Computed values

bare cubic TaN(100), distorted, F atom (bonded to C; F-C 1.35 Å; one of 2 alike) of intact adsorbed hexafluorobutadiene, coverage 0.65 per nm² / RPBE ΔSCF on r2SCAN+rVV10 geometries (remark: its lab check passed, but had no case like this; the thin slab distorts; the surface is metastable, as it has a lower form; the slab is probably too thin, so it may be 0.4 eV off; at best metastable, as a reacted form is lower) / F 1s core-level binding energy (CLBE, Fermi-level reference, aligned to one measured peak): 687.16 eV
bare hexagonal La2O3(0001), F atom (bonded to 2 La of the surface) of reacted SF6 (split into F4S (on La) and 2 × F (on La)), coverage 0.83 per nm² / r2SCAN ΔSCF on r2SCAN+rVV10 geometries (remark: its lab check passed, but had no case like this; other products may be lower; a little less sure, as it converged slowly) / F 1s core-level binding energy (CLBE, from the surface's pre-adsorption vacuum level, aligned to one measured peak): 688.64 eV
a-Al₂O₃ on (-201)-oriented β-Ga₂O₃, added F atom (bonded to 3 Al at 1.77 to 1.95 Å; 0.5 Å into the amorphous Al2O3 from the interface) at an O vacancy with added 2 F (charge 0; 0.9 Å into the amorphous Al2O3 from the interface) in a stack / PBEsol ΔSCF on HSE06 geometries (remark: atoms' shifts narrowly missed their lab check; one small model of the interface; the glass has partly ordered) / core-level F 1s binding energy (from the valence band maximum of β-Ga2O3, calibrated to one measured line): 684.90 eV
Si₀.₅Ge₀.₅(100) surface with OH bound to the Si atom and H to the Ge atom of each dimer, on alternating sides of the row, F atom (in C5H2F6O2; bonded to C; one of 6 alike) of reacted hexafluoroacetylacetone (enol) (inserted into a surface Ge-Si bond), coverage 0.82 per nm² / PBEsol ΔSCF on r2SCAN+rVV10 geometries (remark: its lab check passed, but had no case like this; one random arrangement of the alloy; other products may be lower) / F 1s core-level binding energy (CLBE, from the surface's pre-adsorption vacuum level, aligned to one measured peak): 692.37 eV
amorphous Al₂O₃ with 7.2 OH groups/nm², F atom (in F5W; bonded to W; accepting 2 H bonds from O; one of 4 alike) of the adsorbed product of the step O-H* + WF6 → O-WF5* + HF, coverage 0.90 per nm² / PBEsol ΔSCF on r2SCAN+rVV10 geometries (remark: its lab check passed, but had no case like this; one small patch, and a learned potential made the glass; the surface is metastable, as it has a lower form; the product may have lower forms) / F 1s core-level binding energy (CLBE, from the surface's pre-adsorption vacuum level, aligned to one measured peak): 690.92 eV
pristine InP (110) facet, F atom (in F5W; bonded to W; F-W 1.88 Å) of the adsorbed product of the step WF6 → WF5* + F*, coverage 0.68 per nm² / r2SCAN ΔSCF on r2SCAN+rVV10 geometries (remark: its lab check passed, but had no case like this; the product may have lower forms; less sure, as electrons probably drifted into a level that the hole pulls down) / F 1s core-level binding energy (CLBE, from the surface's pre-adsorption vacuum level, aligned to one measured peak): 689.24 eV
hydroxylated monoclinic ZrO₂(-111) surface (4.5 bridging OH/nm²), F atom (bonded to H, and to Zr of the surface; donating an H bond to O) of intact adsorbed HF, coverage 0.75 per nm² / PBEsol ΔSCF on r2SCAN+rVV10 geometries (remark: its lab check passed, but had no case like this; at best metastable, as a reacted form is lower) / F 1s core-level binding energy (CLBE, from the surface's pre-adsorption vacuum level, aligned to one measured peak): 690.21 eV
pristine GaAs (110) facet, F atom (bonded to Ga of the surface) of reacted F2 (split into F (on As) and F (on Ga)), coverage 0.74 per nm² / HSE06 ΔSCF on r2SCAN+rVV10 geometries (remark: its lab check passed, but had no case like this; other products may be lower) / F 1s core-level binding energy (CLBE, from the surface's pre-adsorption vacuum level, aligned to one measured peak): 688.04 eV
aminated m-HfO₂(001) with 3.8 bridging NH₂/nm² and 3.8 bridging OH/nm², F atom (bonded to 2 Hf of the surface) of reacted hexafluorobutadiene (split into C4F5 (on O) and F (on Hf)), coverage 0.95 per nm² / HSE06 ΔSCF on r2SCAN+rVV10 geometries (remark: its lab check passed, but had no case like this; the surface is metastable, as it has a lower form; other products may be lower) / F 1s core-level binding energy (CLBE, from the surface's pre-adsorption vacuum level, aligned to one measured peak): 689.39 eV
orthorhombic Hf0.5Zr0.5O2 between TiN(111) electrodes with 5.6 more O per nm², added F atom (bonded to 5 Ti at 2.06 to 2.52 Å; 1.6 Å into the electrode from the electrode's outer plane that the polarization points towards) at interstitial F (1.6 Å into the electrode from the electrode's outer plane that the polarization points towards) in a stack / LAK ΔSCF on r2SCAN geometries (remark: atoms' shifts narrowly missed their lab check; one small model of the interface; the oxide has a head-to-head domain wall; includes a wider rearrangement of the stack; atoms move off their sites; the defect has rebonded away from its first site) / F 1s XPS peak position in binding energy (E_F = 0, calibrated to one measured peak): 686.34 eV
AlN(0001) with 75% F coverage relative to the top-layer Al sites, surface F atom (bonded to Al; 0.1 Å below the adsorbate-free surface's top heavy atom; one of 4 alike) beside intact adsorbed TiCl4, coverage 1.00 per nm² / r2SCAN ΔSCF on r2SCAN+rVV10 geometries (remark: its lab check passed, but had no case like this; the slab has an unscreened polarization field; the slab's own field lowers the top's lines by roughly 0.55 eV against the substrate's; a bond of the surface opens) / F 1s core-level binding energy (CLBE, from the surface's pre-adsorption vacuum level, aligned to one measured peak): 690.01 eV
clean Ta(110), F atom (bonded to 3 Ta of the surface; one of 3 alike) of reacted ClF3 (split into Cl (on Ta) and 3 × F (on Ta)), coverage 0.81 per nm² / RPBE ΔSCF on r2SCAN+rVV10 geometries (remark: its lab check passed, but had no case like this; other products may be lower) / F 1s core-level binding energy (CLBE, Fermi-level reference, aligned to one measured peak): 685.40 eV
dimerized Ge(100) (2×1) fully covered by OH/H pairs, one per dimer, with the OH groups in line along one side of the row, F atom (in F5W; bonded to W; accepting an H bond from O; one of 4 alike) of the adsorbed product of the step O-H* + WF6 → O-WF5* + HF, coverage 0.78 per nm² / HSE06 ΔSCF on r2SCAN+rVV10 geometries (remark: its lab check passed, but had no case like this; the product may have lower forms; less sure, as electrons probably drifted into a level that the hole pulls down) / F 1s core-level binding energy (CLBE, from the surface's pre-adsorption vacuum level, aligned to one measured peak): 690.35 eV
clean Rh(111), F atom (in F5W; bonded to W, and to Rh of the surface; one of 2 alike) of the adsorbed product of the step WF6 → WF5* + F*, coverage 1.01 per nm² / r2SCAN ΔSCF on r2SCAN+rVV10 geometries (remark: its lab check passed, but had no case like this; the product may have lower forms) / F 1s core-level binding energy (CLBE, Fermi-level reference, aligned to one measured peak): 684.04 eV
wurtzite ZnO(10-10) bearing 11.9 F per nm² after fluorination, surface F atom (bonded to Si of the adsorbate; 0.1 Å above the adsorbate-free surface's top heavy atom) beside reacted SiH2I2 (split into FH2ISi (with F from the slab, with no bond to the surface) and I (on Zn)), coverage 0.75 per nm² / HSE06 ΔSCF on r2SCAN+rVV10 geometries (remark: its lab check passed, but had no case like this; the surface is metastable, as it has a lower form; other products may be lower) / F 1s core-level binding energy (CLBE, from the surface's pre-adsorption vacuum level, aligned to one measured peak): 692.67 eV
bare W(110), F atom (bonded to 3 W of the surface) of reacted CF2 (split into CF (on W) and F (on W)), coverage 0.88 per nm² / PBEsol ΔSCF on r2SCAN+rVV10 geometries (remark: its lab check passed, but had no case like this; other products may be lower) / F 1s core-level binding energy (CLBE, Fermi-level reference, aligned to one measured peak): 684.96 eV
clean Cu(111), F atom (bonded to Si; one of 2 alike) of intact adsorbed SiF2, coverage 1.14 per nm² / RPBE ΔSCF on r2SCAN+rVV10 geometries (remark: its lab check passed, but had no case like this) / F 1s core-level binding energy (CLBE, Fermi-level reference, aligned to one measured peak): 685.47 eV
bare (010) β-Ga₂O₃, F atom (bonded to Ga of the surface) of reacted hexafluorobutadiene (split into F (on Ga) and C4F5 (on Ga and O)), coverage 0.73 per nm² / HSE06 ΔSCF on r2SCAN+rVV10 geometries (remark: its lab check passed, but had no case like this; the surface is metastable, as it has a lower form; other products may be lower) / F 1s core-level binding energy (CLBE, from the surface's pre-adsorption vacuum level, aligned to one measured peak): 689.80 eV
bare (111) surface of cubic bixbyite In₂O₃, F atom (bonded to 3 In of the surface) of reacted WF6 (split into F5W (on In and O) and F (on In)), coverage 0.56 per nm² / PBEsol ΔSCF on r2SCAN+rVV10 geometries (remark: its lab check passed, but had no case like this; other products may be lower) / F 1s core-level binding energy (CLBE, from the surface's pre-adsorption vacuum level, aligned to one measured peak): 689.58 eV
clean anatase TiO₂(101), F atom (bonded to Ti of the surface; F-surface Ti 1.95 Å) of reacted NF3 (split into NO (with O from the slab, with no bond to the surface) and 3 × F (on Ti)), coverage 0.86 per nm² / PBEsol ΔSCF on r2SCAN+rVV10 geometries (remark: its lab check passed, but had no case like this; other products may be lower; less sure, as electrons probably drifted into a level that the hole pulls down) / F 1s core-level binding energy (CLBE, from the surface's pre-adsorption vacuum level, aligned to one measured peak): 689.80 eV
bilayer of a-Al₂O₃ on top of a-In₃GaZn₂O₈, added F atom (bonded to 1 Al at 1.73 Å; 0.3 Å into the amorphous Al2O3 from the interface) at an O vacancy with added H and F (charge +2; 1.5 Å into the amorphous Al2O3 from the interface) in a stack / r2SCAN ΔSCF on HSE06 geometries (remark: atoms' shifts narrowly missed their lab check; one small model of the interface; includes a wider rearrangement of the stack) / core-level F 1s binding energy (on a scale that puts the mean O 1s line of the amorphous Al2O3 at 531 eV, calibrated to one measured line of each element): 685.59 eV
clean C54 TiSi₂(001) surface, F atom (bonded to C; one of 7 alike) of intact adsorbed octafluorocyclobutane, coverage 0.64 per nm² / RPBE ΔSCF on r2SCAN+rVV10 geometries (remark: its lab check passed, but had no case like this; the thin slab distorts; the surface is metastable, as it has a lower form; at best metastable, as a reacted form is lower; a charge-transfer final state, so the main line may lie higher) / F 1s core-level binding energy (CLBE, Fermi-level reference, aligned to one measured peak): 688.70 eV